Formula; System; Method; Remark; Result
a free-standing (011) film of 8 cation layers cut from polar orthorhombic (Pca21) ZrO2; polar axis c, at +3% biaxial strain, bare, faces named by its polarization as cut; r²SCAN+rVV10; "not checked against measurements; the film left that phase as it relaxed, and what it became depends on the search"; "effective coordination number CN_eff for cation plane 7, starting from the surface with positive polarization charge 6.1; effective coordination number CN_eff for cation plane 8, starting from the surface with positive polarization charge 5.3"
free-standing (111) slab of monoclinic (P21/c) Hf0.5Zr0.5O2 with 8 cation layers; Hf and Zr on alternate atomic planes, top and bottom surfaces each with 4 × (2 F in place of one O) per 49 Å² cell; r²SCAN+rVV10; not checked against measurements; "layer-resolved ECoN, cation layer 7 from the higher-E_vac surface 6.7; layer-resolved ECoN, cation layer 8 from the higher-E_vac surface 6.3"
a free-standing (011) film of 8 cation layers cut from polar orthorhombic (Pca21) HfO2; polar axis c, at -1.5% biaxial strain, with 1 × (OH⁻ added on the positive face and H⁺ added on the negative face) per 36 Å² cell; r²SCAN+rVV10; not checked against measurements; "effective coordination number CN_eff for cation plane 7, starting from the surface with positive polarization charge 6.9; effective coordination number CN_eff for cation plane 8, starting from the surface with positive polarization charge 5.4"